Calculated properties

[r2SCAN+rVV10] Al2La6O (Fm-3m): density of states within about 0.2 eV of the Fermi energy = 0.831 states/eV per atom
[GGA-PBEsol] Ba2O6SrW (Fm-3m), on the lattice of Ba2CaWO6: low-frequency dielectric constant = 88.9
[N12-SX] HP1-SiS2 (P21/c), +2.4% uniaxial strain along [010], other dimensions held: calculated energy band gap = 4.44 eV
[DSH+SOC] AgGeHgNaSSe3 (P1), +2% biaxial strain in the (010) plane: calculated energy band gap = 1.48 eV
[PBEsol+D3] cubic CdS (F-43m), -0.5% biaxial strain in the (110) plane: calculated direct gap Eg,dir = 0.962 eV [experimental value: unstrained CdS (sphalerite, F-43m): band gap 2.42 eV (298 K)]
[GGA-PBEsol] Hf2MnFeRu4 (I4/mmm): lowest optical phonon frequency at Γ (imaginary shown as negative) = 85.49 cm^-1
[r²SCAN] HfInTiZn (P4mm), +2.4% biaxial strain in the (001) plane: calculated energy band gap = 0.00 eV
[GGA-PBEsol] hexagonal CrSi2, -1.2% uniaxial strain along [0001]: strain energy = 2.145 meV atom⁻¹, uniaxial stress (tension positive) = -4.929 GPa
[PET-MAD-S 1.6 (machine-learned potential)] Be2CdSe4Zn (R3m) (remark: without LO-TO splitting): highest optical phonon frequency at Γ = 554 cm^-1
[r²SCAN] Ag2Al2La (I4/mmm): volume per atom = 21.5 A^3/atom
[r²SCAN] BCNb2 (Amm2): ρ_calc = 7.915 g/cm3, avg. NN distance rNN = 2.106 Å, a = 3.095 Å, unit-cell parameter b = 3.288 Å, c lattice constant = 8.602 Å, mean distance d_avg of the 7 nearest atoms from the Nb site = 2.407 Å
[r²SCAN] BaInPtSn2 (Imm2), -0.8% biaxial strain in the (001) plane: maximum first-shell bond length around indium = 2.715 Å, perpendicular strain ε⊥ along the (001) normal = 0.763 %
[BEEF-vdW] BrGaS (Pmn21): lowest optical phonon frequency at Γ (imaginary shown as negative) = 43.68 cm^-1
[LAK] GeMnRhTi (F-43m), -0.8% biaxial strain in the (001) plane: strain energy = 2.184 meV atom⁻¹, half-trace of the in-plane stress tensor (compression negative) = -3.093 GPa
[OFR2] CoFe2Mn (I4/mmm) (remark: doubtful: it includes the strain energy of another functional's geometry): E_f = 0.13 eV per atom
[revTPSS] As2Ga3Sb (Pmn21) (remark: doubtful: it includes the strain energy of another functional's geometry): E_f = -0.22 eV per atom
[PET-OMAD-S (machine-learned potential)] AuCuGa2O4 (P-6m2), at 4 GPa (remark: without LO-TO splitting): highest optical phonon frequency at Γ = 741 cm^-1
[GGA-PBEsol] orthorhombic BCr, +1.5% shear strain between [001] and [010]: lowest optical phonon frequency at Γ (imaginary shown as negative) = 285.1 cm^-1
[GGA-PBEsol] TiNbGa2 (P4/mmm): density of states within about 0.2 eV of the Fermi energy = 0.504 states/eV per atom, mean Fermi speed = 5.028 10⁵ m/s, shear modulus (VRH average) = 61.38 GPa, Hill Young's modulus EH = 161.7 GPa, elastic constant C11 = 174.9 GPa, elastic constant C12 = 137.8 GPa
[PET-OMat-S (machine-learned potential)] Re3Si (Pm-3n) (remark: without LO-TO splitting): highest optical phonon frequency at Γ = 264 cm^-1
[MACE-MPA-0 (machine-learned potential)] In2Se5 (I4/m): shear modulus (VRH average) = 11.67 GPa, Hill Young's modulus EH = 26.97 GPa, elastic constant C11 = 30.13 GPa, elastic constant C12 = -8.21 GPa, elastic constant C13 = 8.36 GPa, elastic constant C33 = 60.21 GPa
[r²SCAN] YTiInAl (P4mm), on the lattice of YScInAl (remark: doubtful): max. atomic spin moment ms = 1.230 Bohr magnetons
[r²SCAN] CsAu2RhCl6 (R-3): E_f = -0.82 eV per atom
[GGA-PBEsol] HfN4V3 (Pmm2) (remark: without LO-TO splitting): highest optical phonon frequency at Γ = 735 cm^-1